Cd7S2Se3Te2 in No. 160
functional: Stillinger-Weber (force field)
remark: without LO-TO splitting
highest optical phonon frequency at Γ: 351 1/cm

CuGa4AlTe8 in P-42m
functional: PET-OMat-S (machine-learned potential)
c44: 23.46 GPa
VRH Poisson's ratio: 0.245
aggregate compressional wave velocity V_P: 3.164 km s⁻¹
transverse acoustic velocity v_T in polycrystalline form: 1.838 km s⁻¹
Debye temperature (elastic): 192.8 K